Computed values

amorphous SiO₂ with a surface OH density of 4.1 nm⁻², N atom (in a molecule with no bond to the surface; bonded to 2 C and Zr; one of 3 alike) of intact adsorbed ZrCp(NMe2)3, surface coverage 0.69 nm⁻²
functional: r2SCAN ΔSCF on r2SCAN+rVV10 geometries
remark: not checked against measurements; one small patch, and a learned potential made the glass; the surface is metastable, as it has a lower form; at best metastable, as a reacted form is lower
N 1s core-level shift (CLS) referenced to N with 2 C and one Zr as bonded neighbors in an isolated ZrCp(NMe2)3 molecule: 0.53 eV
initial-state part of the N 1s shift (relative to N bonded to 2 C and Zr in gaseous ZrCp(NMe2)3): 1.18 eV
final-state (screening) part of the N 1s shift (relative to N bonded to 2 C and Zr in gaseous ZrCp(NMe2)3): -0.65 eV

(0001) surface of β-Si₃N₄ with NH₂ and NH coverages of 6.0 and 6.0 nm⁻², N atom (in C9H24HfN3; bonded to 2 C and Hf; accepting an H bond from N; one of 3 alike) of the adsorbed product of the step N-H* + Hf(NEtMe)4 → N-Hf(NEtMe)3* + HNEtMe, surface coverage 0.67 nm⁻²
functional: PBEsol ΔSCF on r2SCAN+rVV10 geometries
remark: not checked against measurements; the product may have lower forms
change in N 1s binding energy from its value for N bonded to 2 C and one Hf in tetrakis(ethylmethylamido)hafnium(IV) vapour: -1.49 eV